## Si on Hf's site near the interface of monoclinic HfO2(001) on amorphous SiO2, 3.9 Å into the monoclinic HfO2 from interface 1, at a site bonded to 7 O
TASK results
remark: one site in one model; a metastable level in HSE06; the same calculation in HSE06 missed its lab check
transition level above valence band of monoclinic HfO2 (0/-1): 4.92 eV
transition level above valence band of monoclinic HfO2 (-1/-2): 4.74 eV